Q: What does a mean-field microkinetic model on RPBE//rev-vdW-DF2 (worse than guessing on published processes) give for thermal atomic layer deposition of rhodium on Rh(211) from Rh(hfac)(CO)₂ followed by O₂ and then H₂ (doses: 10 Pa for 2 s then 100 Pa for 10 s then 100 Pa for 10 s, with 5 s purges, hfac: hexafluoroacetylacetonate) (remark: this model missed its lab check; every site acts as a step edge in the model; the precursor already loosens a ligand as it lands; the model has no sink for the precursor's carbon, so any that stays limits growth; saturation is unsure, as dense layers rebuild the surface; self-limited growth; the outcome rests on a by-product's vapour pressure, which is very unsure)?
A: The net Rh growth per cycle (400 °C) is 0.16 atoms/nm².